PET-OMat-S (machine-learned potential) gives Sc2SbTe [P6_3/mmc, hexagonal] (remark: without LO-TO splitting) a top zone-centre optical mode of 218 1/cm.

r2SCAN predicts that the (110) surface of FrRbMnF6 [F-43m] (6.3 Å film) has an E_vac − E_CBM of 3.82 eV.

r2SCAN gives the N(O) defect (next to 1 Cu and 2 W) in CuGaW2O8 [C2/c, monoclinic] (1 in every 32 substituted) a length of lattice vector a of 9.200 Å, a unit-cell edge length b of 11.35 Å, a lattice parameter c of 4.920 Å, a mean dopant–neighbour distance over the 3 closest atoms of 1.930 Å and a ΔV_atom/V_atom of -0.195 %.

r2SCAN+SOC predicts that the La2RuPd(110) surface [Fm-3m, cubic] (5.0 Å slab) has a mean density of states in a window of roughly ±0.2 eV centred on EF of 0.629 states/eV per atom.

LAK predicts that a neutral O vacancy (next to 2 Mg and 2 Zr) in Mg2ZrO4 [C2/m] (42-atom cell, from the pure elements) (remark: doubtful: it includes the strain energy of another functional's geometry) has a formation energy E_f of 6.84 eV.

PBEsol predicts that the (001) surface of LaSn [Cmcm] (6.6 Å film) has a surface energy of 0.95 J/m2.

vdW-DF2 predicts that La3Ni2N3P2 [I4/mmm, tetragonal] has a mean density of states in a window of roughly ±0.4 eV centred on EF of 0.324 states/eV per atom.

HSE06 predicts that the Cd(Zn) defect (site 1 of 4) in ordered Mg0.125Zn0.875O [C2/m, monoclinic] (1 in every 21 substituted) has a substitution energy E_sub of 1.29 eV.